{"compound": "hexagonal MoTe₂", "method": "r2SCAN+D4", "magnetic moment per atom [μB/atom]": 0.00}
{"compound": "ScTaN2", "space_group": "P63/mmc", "method": "PBE", "magnetic moment per atom [μB/atom]": 0.00}
{"compound": "tungsten chloride WCl₅", "space_group": "C2/c, no. 15", "method": "r2SCAN+U+rVV10", "maximum spin polarization of the current over all directions [%]": 0.0, "maximum altermagnetic spin splitting [eV]": 0.00, "average AM spin splitting [eV]": 0.000, "energy by which the lowest altermagnetic ordering is favored over its best non-AM competitor [meV per magnetic atom]": -4.5}
{"compound": "intermetallic YPtAl₂", "space_group": "Cmcm, no. 63", "method": "r2SCAN", "atomic volume [Å³/atom]": 19.0}